{"formula": "cesium platinum arsenide CsPt2As3", "sg": "R-3m", "case": "(0001) slab", "xc": "r2SCAN meta-GGA", "E_vac − E_VBM [eV]": 2.47}
{"formula": "sodium aluminum sulfide NaAlS2", "sg": "Pbca", "case": "(001) slab", "xc": "r²SCAN+rVV10", "E_vac − E_VBM [eV]": 6.11}
{"formula": "As2 Ge5 Hg1 Si2", "sg": "I-4m2", "case": "(001) slab", "xc": "r2SCAN meta-GGA", "E_vac − E_VBM [eV]": 3.97}
{"formula": "Al1 Ga1 Li1 Sb1 Si1", "sg": "R3m", "case": "(11-20) slab", "xc": "r2SCAN meta-GGA", "E_vac − E_VBM [eV]": 4.36}
{"formula": "scandium indium sulfide Sc2InS4", "sg": "C2/m", "case": "(20-1) slab", "xc": "r2SCAN meta-GGA", "E_vac − E_VBM [eV]": 5.58}
{"formula": "lithium thorium phosphide Li2ThP2", "sg": "P-3m1", "case": "(0001) slab", "xc": "r²SCAN+rVV10", "E_vac − E_VBM [eV]": 3.82}
{"formula": "Cs1 Ir2 O12 Rb1 Ta2", "sg": "Imm2", "case": "(010) slab", "xc": "r2SCAN meta-GGA", "E_vac − E_VBM [eV]": 5.99}
{"formula": "As1 Hf1 Li1 O5", "sg": "Pnma", "case": "(001) slab", "xc": "r2SCAN meta-GGA", "E_vac − E_VBM [eV]": 6.22}
{"formula": "O2 Te1", "sg": "P41212", "case": "(100) slab", "xc": "r2SCAN meta-GGA", "E_vac − E_VBM [eV]": 6.53}